Calculated properties

Crystal, Symmetry, Method, Result, measured
CaN, No. 12, r2SCAN+rVV10, density 2.59 g/cm3; formation energy with respect to competing phases -13 meV per atom; atomisation energy per atom 4.41 eV per atom, -
CF2Y2, No. 164, r2SCAN, density 5.14 g/cm3; formation energy with respect to competing phases -106 meV per atom; atomisation energy per atom 6.22 eV per atom, -
MnNO7Sr, No. 160, r2SCAN+rVV10, density 2.70 g/cm3; formation energy with respect to competing phases 96 meV per atom; atomisation energy per atom 4.47 eV per atom, -
KOTl, No. 12, r2SCAN+rVV10, density 6.33 g/cm3; formation energy with respect to competing phases -95 meV per atom; atomisation energy per atom 3.17 eV per atom, -
CCo2ScSi, No. 63, r2SCAN, density 5.68 g/cm3; formation energy with respect to competing phases -39 meV per atom; atomisation energy per atom 5.69 eV per atom; N(E_F) 0.30 per eV per atom, -
rock-salt InSe, Fm-3m, PBE, density 6.19 g/cm3; formation energy with respect to competing phases 91 meV per atom; atomisation energy per atom 2.90 eV per atom; N(E_F) 0.54 per eV per atom, InSe (phase not stated): density = 5.55 g/cm³
Au3Pd2Pr, No. 44, r2SCAN, density 13.71 g/cm3; formation energy with respect to competing phases -59 meV per atom; N(E_F) 0.19 per eV per atom, -
B4Na2O7, No. 110, r2SCAN, density 2.58 g/cm3; formation energy with respect to competing phases -3 meV per atom; atomisation energy per atom 6.13 eV per atom, B4Na2O7 (amorphous): density = 2.4 g/cm³ (described as glassy solid)
BaRh2, Fd-3m, r2SCAN, density 9.37 g/cm3; formation energy with respect to competing phases 23 meV per atom; atomisation energy per atom 4.44 eV per atom; N(E_F) 0.80 per eV per atom, -
Ir2RhSn3Th3, No. 189, r2SCAN, density 12.53 g/cm3; formation energy with respect to competing phases -7 meV per atom; atomisation energy per atom 6.20 eV per atom; N(E_F) 0.26 per eV per atom, -
geikielite (MgO3Ti), -, r2SCAN+rVV10, density 3.93 g/cm3; formation energy with respect to competing phases -29 meV per atom; atomisation energy per atom 6.35 eV per atom, "density = 4.05 g/cm³ (geikielite, natural mineral, specific gravity)"
S7Th8, No. 225, PBE, density 9.37 g/cm3; formation energy with respect to competing phases 53 meV per atom; atomisation energy per atom 6.46 eV per atom; N(E_F) 0.82 per eV per atom, -
Tb2TiN2S2, I4/mmm, r2SCAN, density 6.85 g/cm3; formation energy with respect to competing phases 26 meV per atom, -
Li2SeO3, C2/m, optB86b-vdW, density 2.84 g/cm3; formation energy with respect to competing phases 13 meV per atom, -
K3P3W, No. 62, r2SCAN+rVV10, density 3.21 g/cm3; atomisation energy per atom 3.50 eV per atom, -
O8ThW2, No. 164, rev-vdW-DF2, density 6.73 g/cm3; formation energy with respect to competing phases 75 meV per atom, -
AsCdPd5, No. 123, r2SCAN, density 10.57 g/cm3; atomisation energy per atom 3.91 eV per atom; N(E_F) 0.295 per eV per atom, -
Ca2Pd6H, R3m, r2SCAN, density 8.60 g/cm3; atomisation energy per atom 3.99 eV per atom; N(E_F) 0.369 per eV per atom, -
YMgGeI, P3m1, r2SCAN, density 4.09 g/cm3; atomisation energy per atom 3.53 eV per atom, -
ScAuSi, P-6m2, PBE, density 8.34 g/cm3; formation energy with respect to competing phases -65 meV per atom; atomisation energy per atom 4.67 eV per atom; N(E_F) 0.21 per eV per atom, -
LaPdSb, P63mc, PBEsol, density 8.33 g/cm3; N(E_F) 0.14 per eV per atom, -
F3Sc, No. 62, r2SCAN+rVV10, density 4.05 g/cm3; formation energy with respect to competing phases -4211 meV per atom; atomisation energy per atom 6.00 eV per atom, "density = 4 g/cm³ (ScF3(II), orthorhombic, X-ray density, metastable phase made at 100 kbar); F3Sc (Pm-3m): cohesive energy = 5.86 eV per atom (heats of formation)"
Ni2GaGe2Sb, R-3m, r2SCAN, density 7.31 g/cm3; formation energy with respect to competing phases 91 meV per atom; atomisation energy per atom 3.90 eV per atom; N(E_F) 0.35 per eV per atom, -
NbRhP, Pnma, r2SCAN, density 8.85 g/cm3; formation energy with respect to competing phases -60 meV per atom; atomisation energy per atom 6.06 eV per atom; N(E_F) 0.59 per eV per atom, -
AlKTe2, No. 140, r2SCAN+rVV10, density 4.19 g/cm3; formation energy with respect to competing phases -84 meV per atom; atomisation energy per atom 3.36 eV per atom, -
ordered TmNi2In0.5Ga0.5, No. 25, r2SCAN, density 9.65 g/cm3; formation energy with respect to competing phases 27 meV per atom; N(E_F) 0.59 per eV per atom, -
BaCuP, P63/mmc, r2SCAN+rVV10, density 5.58 g/cm3; formation energy with respect to competing phases -56 meV per atom; atomisation energy per atom 4.20 eV per atom; N(E_F) 0.11 per eV per atom, -
K2Pt3, No. 164, r2SCAN+rVV10, density 6.32 g/cm3; atomisation energy per atom 4.17 eV per atom; N(E_F) 0.478 per eV per atom, -
Ge2K2O3, No. 199, r2SCAN, density 3.51 g/cm3; formation energy with respect to competing phases 57 meV per atom; atomisation energy per atom 4.17 eV per atom, -
ScPd2Ga, Fm-3m, PBE, density 8.33 g/cm3; formation energy with respect to competing phases -43 meV per atom; atomisation energy per atom 4.40 eV per atom; N(E_F) 0.51 per eV per atom, -
anatase (O2Ti), -, r2SCAN, density 3.88 g/cm3; atomisation energy per atom 6.78 eV per atom, "density = 3.9 g/cm³ (anatase, specific gravity), cohesive energy = 6.5625 eV per atom (anatase, 0 K)"
Po4ScTe2Zr2, No. 12, r2SCAN+rVV10, density 7.55 g/cm3; formation energy with respect to competing phases 33 meV per atom; N(E_F) 0.23 per eV per atom, -